First-principles data

Within DFT (r2SCAN), MnCo₃Ga₂ (P-3m1) (+1.2% uniaxial strain along [1-100]) (remark: doubtful) is found to have a spin polarisation of the electronic states near the Fermi level of 17.99 %.
TlNiRhCl₆ (P-31m) was studied in M05-2X, where its magnetic moment per atom equals 0.22 μB/atom.
Within GFN1-xTB (tight binding), Pd7In (I4/mmm) (at 5 GPa) is found to have a cell volume per atom of 15.3 A^3/atom.
Ta₂Hf₅ (C2/m) was studied in SevenNet-0 (machine-learned potential) (remark: without LO-TO splitting), where its highest Γ-point phonon frequency equals 104 1/cm.
Within SevenNet-l3i5 (machine-learned potential), Fe₃Al₂Si (P-3m1) is found to have a cell volume per atom of 11.2 A^3/atom.
SrRu₂SiP (I4mm) was studied in DFT (PBEsol), where its a equals 4.122 Å, its lattice constant c equals 10.20 Å, its density ρ equals 6.682 g/cm3 and its average nearest-neighbor distance ⟨dNN⟩ equals 2.513 Å.
Within DFT (PBEsol), SrAgAs (I41md) is found to have a heat of formation of -0.74 eV per atom.
Pd₂Au₃In₂ (C2/m) was studied in DFT (PBEsol), where its cell volume per atom equals 17.2 A^3/atom.
C₄H₂₀B₄Cl₂N₂O₆ (P-1) (+2.4% uniaxial strain along [010]) was studied in r2SCAN+D3(BJ), where its cell volume per atom equals 9.3 A^3/atom.
BaCaRh4In2 (P2/m) (+2.4% biaxial strain in the (001) plane) was studied in DFT (PBEsol), where its density of electronic states g(E) within roughly 0.2 eV on either side of the Fermi level equals 0.758 states/eV per atom, its strain energy per atom equals 8.895 meV atom⁻¹ and its average in-plane stress (σxx + σyy)/2 (tensile > 0) equals 2.476 GPa.
C₄H₄O₂ (P2₁) was studied in DD-r2SCANH, where its calculated direct band gap equals 7.279 eV.
Within DFT (PBEsol), TiNb₂MoO₆ (R3) is found to have a heat of formation of -2.35 eV per atom.
Within DFT (r2SCAN), K4Ge4As2SbP (Cm) is found to have a direction-averaged hole mass mh (harmonic mean) of 0.366 m0.
Within DFT (r2SCAN), Hf4Pt3Au (Pm) is found to have a calculated VBM–CBM gap of 0.00 eV.
NiSiP₂ (P-4m2) (+1% biaxial strain in the (001) plane, other dimensions held) was studied in DFT (r2SCAN), where its average nearest-neighbor distance ⟨dNN⟩ equals 2.218 Å, its minimum first-shell distance around Ni equals 2.204 Å and its d_max from Ni to its first coordination shell equals 2.204 Å.
MoPtB2 (Pnma) was studied in DFT (PBEsol), where its density of electronic states g(E) within roughly 0.4 eV on either side of the Fermi level equals 0.272 states/eV per atom.